| formula | space group | case | theory | average O–O bond length over 2 bonds to the defect O [Å] |
|---|---|---|---|---|
| monoclinic ZrO2 | P21/c, #14 | O interstitial paired with a Hf substitutional on Zr (O(i)–Hf(Zr)), charge state +2, C1 symmetry | PBEsol at r2SCAN's lattice | 1.483 |